DFT results

formula & space group & method & energy at which direct absorption first reaches 1 per micrometre [eV] & calculated onset–gap separation (E$_{onset}$ − E$_{gap}$) [eV] & energy at which direct absorption first reaches 10 per micrometre [eV] & direct optical absorption coefficient α at λ = 589 nm [per μm] & limiting efficiency of a 0.5-micrometre-thick solar cell based on the direct absorption spectrum [%] \\
\hline
Sr4BiO(PO4)3 & P21/m & r²SCAN shifted to the HSE06 gap + SOC & 4.80 & 0.00 & 4.86 & 0.00 & 0.0 \\
KUNbO$_6$ & Pnma & r²SCAN shifted to the HSE06 gap & 4.05 & 0.13 & 4.40 & 0.00 & 0.0 \\
herbertsmithite (Cu$_3$Zn(OH)$_6$Cl$_2$) & - & r²SCAN shifted to the HSE06 gap & 3.93 & 0.01 & 4.26 & 0.00 & 0.1 \\
KHI & R3m & r²SCAN+rVV10 shifted to the HSE06 gap & 5.49 & 0.00 & 5.81 & 0.00 & 0.0 \\